Calculated properties

DFT-PBEsol gives La2V2Si3 [No. 12] a volume of 21 Å3/atom. HSE06+D3 gives CH4N2Te [No. 18] (under 0.5 GPa pressure) a volume of 13 Å3/atom. PBEsol+D3(BJ)-ATM gives K4WO5 [No. 79] ((110)-plane biaxial strain: -1%) a volume of 16 Å3/atom. DFT-PBEsol predicts that Fe2NiB [No. 62] has a volume of 9 Å3/atom. DFT-PBEsol gives LuCo [No. 63] a volume of 18 Å3/atom. PET-OMat-S (machine-learned potential) gives La2Pd3Au4 [No. 69] ((100)-plane biaxial strain: -3%) a volume of 20 Å3/atom. DFT-r2SCAN predicts that Sn4SeS3 [No. 6] ((010)-plane biaxial strain: -3.6%) has a volume of 25 Å3/atom. DFT-HSE06 predicts that ScAgCr2O8 [No. 119] (under 8 GPa pressure) has a volume of 12 Å3/atom. DFT-r2SCAN predicts that Zr3GeP [No. 8] (Cm-ordered, unlike-pair fraction 50%) has a volume of 20 Å3/atom. DFT-r2SCAN gives AlPb2NbO6 [No. 38] a volume of 12 Å3/atom. DFT-r2SCAN gives Cs2Ag2HfSe4 [No. 21] a volume of 32 Å3/atom. DFT-r2SCAN gives Li5HCl4 [No. 139] ([110] axis strained uniaxially by +1%) a volume of 15 Å3/atom. rev-vdW-DF2 predicts that Sn5S7 [No. 164] ((0001)-plane biaxial strain: +1.6%) has a volume of 24 Å3/atom. rigid-ion Morse (force field) predicts that Sr3Zr2O7 [No. 139] has a volume of 15 Å3/atom. DFT-PBEsol gives WAl5 [R32] (-2% biaxial strain in the (10-10) plane) a volume of 15 Å3/atom. DFT-r2SCAN gives Ti7Mo6 [No. 166] a volume of 17 Å3/atom.